Simulation summary

[DD-RSH-CAM] Sc₃InGa₂Al₄N₁₀ in C2: theoretical smallest direct gap = 4.255 eV